According to r²SCAN, Cu2NiZr3 (space group Cmmm, orthorhombic) has a universal anisotropy index A^U of 0.12.
According to r²SCAN, As4Ir3La2Rh (space group P-4m2, tetragonal) has a universal anisotropy index A^U of 0.61.
According to r²SCAN, BaAg2BS4 (space group I-42m) has a universal anisotropy index A^U of 0.27.
At the r²SCAN level, FeMn3 (space group Immm, orthorhombic) shows a universal anisotropy index A^U of 1.4.
According to r²SCAN, IrSc2Si2 (space group P4/mbm, tetragonal) has a universal anisotropy index A^U of 5.6.
At the r²SCAN level, Mn2ZnGa2 (space group C2/m) shows a universal anisotropy index A^U of 2.9.
At the r²SCAN level, V2MoRu3 (space group P4/mmm) shows a universal anisotropy index A^U of 0.17.
According to r²SCAN, AlCa8Zn2 (space group Immm, orthorhombic) has a universal anisotropy index A^U of 1.4.
According to r²SCAN, TaV6Mo2 (space group C2/m) has a universal anisotropy index A^U of 1.3.
At the r²SCAN level, Mg6Ni5Rh (space group Cmmm) shows a universal anisotropy index A^U of 1.4.
At the r²SCAN level, AgSnSrZn2 (space group Imm2, orthorhombic) shows a universal anisotropy index A^U of 1.9.
At the r2SCAN+U level, FeGe2O9Sr3 (space group P-3m1, trigonal) shows a universal anisotropy index A^U of 0.34.